Calculated properties

MgO (Fm-3m), Li on Mg's site next to Na on Mg's site, charge 0, spin 1, about C2v symmetry, nucleus: Mg with 6 O at 2.03 to 2.13 Å, 2.03 Å from the atom with the most spin, mean of 2 alike / DD-PBE0 on HSE06 geometries (remark: HSE06, which gave the structure, may spread the hole too far; the isotropic part lacks core polarization) / A_iso(²⁵Mg) 1.88 MHz / anisotropic ²⁵Mg hyperfine coupling constant b (A∥ = a + 2b) -0.24 MHz
θ-Al2O3, defect pair of hydrogen in an interstitial position and magnesium at the aluminum position, charge -1, spin 1/2, on the Al site with 6 O at a mean 1.93 Å, about C1 symmetry, nucleus: Mg with 6 O at 1.97 to 2.12 Å, part of the defect, 2.52 Å from the atom with the most spin / HSE06 hybrid DFT (remark: this charge is never the stable one; the isotropic part lacks core polarization) / A_iso(²⁵Mg) 0.88 MHz / anisotropic ²⁵Mg hyperfine coupling constant b (A∥ = a + 2b) -0.15 MHz
h-BN (No. 194), defect pair of oxygen at the nitrogen position and magnesium at the boron position, at the measured lattice, charge -1, spin 1/2, about Cs symmetry, nucleus: Mg with 3 N at 1.92 to 2.29 Å and 1 O at 2.01 Å, part of the defect, 2.39 Å from the atom with the most spin / DD-PBE0 on HSE06 geometries (remark: the isotropic part lacks core polarization) / A_iso(²⁵Mg) -50.2 MHz / anisotropic ²⁵Mg hyperfine coupling constant b (A∥ = a + 2b) -4.00 MHz